Relaxed structures from a DFT study of Pd on C's site in SiC (P63mc)

They can include metastable forms and reference structures, such as a clean host or a free molecule. Learned potentials proposed many of the starting structures, and made any amorphous part.

A periodic cell (C47PdSi48), relaxed in r2SCAN with forces of up to 0.31 eV/Å left:
96
Lattice="0 0 10.0772 9.2335 5.3309 0 0 10.6619 0" pbc="T T T"
Si 4.617 2.667 0.009
Si 0.002 5.336 0.005
Si 3.08 5.329 0.009
Si 6.153 5.328 0.006
Si 1.538 7.997 0.01
Si 4.619 7.999 0.009
Si 3.084 10.659 0.005
Si 6.156 10.66 0.009
Si 7.699 13.327 0.01
Si 0.005 1.779 1.701
C 1.629 2.717 1.865
C 0.001 5.324 1.902
C 3.088 5.34 1.896
C 6.163 5.334 1.903
C 1.542 7.986 1.896
C 4.608 8 1.897
C 7.614 8.044 1.867
C 0.002 10.566 1.868
C 3.073 10.665 1.902
C 6.149 10.668 1.896
C 4.63 13.33 1.896
C 7.695 13.316 1.897
Si 3.092 1.786 2.526
Si 1.554 4.449 2.526
Si 4.619 4.443 2.524
Si 0 7.105 2.525
Si 3.078 7.109 2.518
Si 6.142 7.116 2.527
Si 1.538 9.756 2.527
Si 4.615 9.774 2.525
Si 7.68 9.78 2.527
Si 6.157 12.437 2.518
Si 7.695 15.087 2.526
Pd 9.227 7.104 4.011
C 4.617 4.442 4.42
C 1.551 4.467 4.426
C 0 7.106 4.421
C 3.078 7.111 4.416
C 6.127 7.105 4.429
C 1.555 9.75 4.427
C 4.617 9.772 4.421
C 7.683 9.798 4.427
C 3.105 12.436 4.426
C 6.157 12.434 4.416
C 7.679 15.079 4.429
Si 0.001 5.337 5.049
Si 3.085 10.658 5.049
Si 1.668 2.739 5.135
Si 3.095 5.345 5.052
Si 6.15 5.326 5.051
Si 1.544 7.973 5.053
Si 4.593 8.003 5.052
Si 7.56 8.074 5.141
Si 0 10.506 5.141
Si 6.138 10.677 5.053
Si 4.638 13.334 5.052
Si 7.689 13.302 5.052
C 0 5.338 6.926
C 3.083 5.335 6.934
C 6.148 5.325 6.927
C 1.54 7.989 6.935
C 4.611 7.998 6.935
C 3.085 10.657 6.925
C 6.151 10.665 6.935
C 4.623 13.328 6.934
C 7.694 13.32 6.935
C 1.557 2.675 6.972
C 7.676 8.007 6.977
C 0 10.64 6.977
Si 0.001 3.574 7.566
Si 3.106 3.569 7.587
Si 1.542 6.216 7.573
Si 4.619 6.223 7.573
Si 7.678 6.209 7.567
Si 0.001 8.854 7.59
Si 3.075 8.884 7.573
Si 6.13 8.9 7.59
Si 1.558 11.54 7.566
Si 7.693 11.546 7.573
Si 4.616 11.553 7.573
Si 6.161 14.214 7.573
C 0.003 3.591 9.431
C 7.666 6.202 9.429
C 1.573 11.533 9.432
C 3.092 3.561 9.453
C 1.546 6.22 9.464
C 4.618 6.223 9.465
C 0.003 8.872 9.455
C 3.079 8.882 9.465
C 6.146 8.893 9.455
C 4.622 11.554 9.464
C 7.694 11.551 9.465
C 6.16 14.213 9.465
Si 0.001 0.02 10.055
Si 1.526 2.657 10.053
Si 7.713 7.986 10.054
